ordered PbSe0.625S0.375, 2D sheet / DFT (r2SCAN) (remark: doubtful: the cell and its end members may not have kept one structure) / ΔE_mix vs. isostructural 2D PbSe and 2D PbS: 7.530 meV per atom